Calculated properties

At the HSE06 level, Ru at an interstitial site in wurtzite GaN (P63mc) (charge +1, spin 1/2, about Cs symmetry, nucleus: N with 4 Ga at 1.90 to 2.07 Å and 1 Ru at 2.33 Å, 2.33 Å from the atom with the most spin) (remark: this charge is never the stable one) shows a principal ¹⁴N hyperfine value (smallest in size) of 40.3 MHz, a principal ¹⁴N hyperfine value (middle in size) of 40.4 MHz, a principal ¹⁴N hyperfine value (largest in size) of 50.8 MHz and a core-polarization part of the isotropic ¹⁴N hyperfine coupling of -2.77 MHz.
At the binary-encounter-Bethe (BEB) theory on G0W0 levels//ωB97X-D3(BJ) level, gaseous MnI(CO)3 (name: tricarbonyliodomanganese) (remark: not checked against measurements; a ground state's spin is unsure) shows a total electron-impact ionization cross section at 70 eV of 16.8 Å², a total electron-impact ionization cross section at 100 eV of 17.0 Å², a total electron-impact ionization cross section at 200 eV of 14.4 Å², a total electron-impact ionization cross section at 500 eV of 8.93 Å² and a total electron-impact ionization cross section at 1000 eV of 5.55 Å².